| Crystal | Space group | System | Method | Remark | Result |
|---|---|---|---|---|---|
| cadmium zinc sulfide Cd2ZnS3 | Cm | As dopant on a S site (AsS) (site 5 of 6), substitution level 1/18 | HSE06+SOC | - | calculated largest E_g near the Fermi energy 1.219 eV; net spin magnetisation per cell 0.964 Bohr magnetons; largest atomic spin magnetic moment 0.279 Bohr magnetons; largest orbital moment magnitude on any atom 0.008 Bohr magnetons |
| Mg-Sc-Ni compound Mg3ScNi4 | P4/mmm | (110) surface plane, 6.5 Å thick | r2SCAN meta-GGA | - | E_vac − E_F 4.07 eV |
| SrPd4Si2 | P42/mnm | (001) surface, 5.6 Å film | PET-OMAD-S (machine-learned potential) | - | surface energy per unit area 1.45 J m-2 |
| K4Li2AlGaP4 | I222 | - | DFT-LDA | - | volume per atom 21.6 Å³ per atom |
| IrAsTe | P2_13 | O dopant on an As site (OAs), substitution level 1/8 | HSE06 hybrid DFT | doubtful | net spin magnetisation per cell 0.500 Bohr magnetons; largest atomic spin magnetic moment 0.131 Bohr magnetons |
| Mg-Rh-Au-Ag compound Mg4RhAu2Ag | R-3m | neutral missing Au atom (VAu), 32-atom supercell | r2SCAN meta-GGA | - | DOS near E_F (about ±0.4 eV) 0.330 states/eV per atom |
| lithium barium arsenide Li2BaAs2 | I4/mmm | (100) surface plane, 9.0 Å thick | DFT (PBEsol) | - | surface energy per unit area 0.84 J m-2 |
| lithium strontium phosphide LiSrP | Pnma | - | PET-OMAD-S (machine-learned potential) | - | arithmetic mean of the Voigt and Reuss shear moduli 28.94 GPa; isotropic Young's modulus in the Voigt–Reuss–Hill (VRH) scheme 70.61 GPa; maximum zone-centre phonon frequency ω_max of the modelled cell 373.4 1/cm; Poisson's ratio (Hill) 0.220; longitudinal sound velocity v_l (polycrystalline) 4.931 km s⁻¹; polycrystalline shear wave velocity 2.955 km s⁻¹ |